Calculations on the reaction Si-H* + MoO2Cl2 → Si-MoO2Cl* + HCl (ligand exchange on a hydrogen-ended surface) on H-terminated Si(100)-(2×1) with one H per dimer atom (1.18 nm² simulation cell) with r2SCAN+rVV10 yield a ZPE correction to the activation barrier, relative to the adsorbed state of -0.10 eV, a ZPE correction to the apparent activation barrier, measured from the separated reactants of -0.08 eV, a ZPE contribution to the adsorption energy of the precursor state before reaction of 0.02 eV and a zero-point energy correction to the reaction energy from the separated reactants to the separated products of -0.05 eV.